DFT results

Task: estimate the rSCAN result for NbWS2Te2 (P-6m2).
Answer: N(E) within ~0.4 eV of E_F 0.512 states/eV per atom

Q: What does PW91 give for a 2D form of NbS2 (remark: doubtful)?
A: The N(E) within ~0.4 eV of E_F is 0.687 states/eV per atom.